{"formula": "ditantalum silicide", "sg": "No. 140", "case": "0.2 at% Si above stoichiometry", "xc": "RPBE + dilute-defect thermodynamics", "remark": "the same calculation in r2SCAN missed its lab check on diffusion in compounds", "total effective activation energy (vacancy formation plus migration) for diffusion perpendicular to the c axis by Ta vacancies at 300 °C [eV]": 4.51, "effective Ea of diffusion by the divacancy mechanism at 300 °C, basal plane, sum of formation and migration energies [eV]": 6.92, "in-plane (basal) effective diffusion activation energy for interstitial Ta at 300 °C, sum of formation and migration energies [eV]": 9.30}
{"formula": "TaSi2", "sg": "P6222", "case": "0.2 at.% excess Ta", "xc": "RPBE + dilute-defect thermodynamics", "remark": "the same calculation in r2SCAN missed its lab check on diffusion in compounds; a lower path may exist", "total effective activation energy (vacancy formation plus migration) for diffusion perpendicular to the c axis by Ta vacancies at 300 °C [eV]": 8.54, "effective activation energy for diffusion in the basal plane via the Si antisite-vacancy pair at 300 °C (formation + migration) [eV]": 13.56, "effective Ea of diffusion by the divacancy mechanism at 300 °C, basal plane, sum of formation and migration energies [eV]": 7.16, "in-plane (basal) effective diffusion activation energy for interstitial Ta at 300 °C, sum of formation and migration energies [eV]": 5.52}